Formula & Case & Functional & Remark & Quadrupole coupling eQVzz/h of ⁷⁵As [MHz] & Net spin on the atom (in its Voronoi cell) [electrons] \\
\hline
gallium monoarsenide & N_As-Si_Ga complex, charge 0, spin 1/2, about Cs symmetry, nucleus: As with 1 Si at 2.45 Å and 3 Ga at 2.48 to 2.51 Å, 2.45 Å from the atom with the most spin, mean of 2 alike & r2SCAN on HSE06 geometries & this charge is never the stable one; probably depends on the cell's size & 64.2 & 0.025 \\